BLYP predicts that CrB (Cmcm) has a magnetic moment per atom of 0.0 μ_B/atom.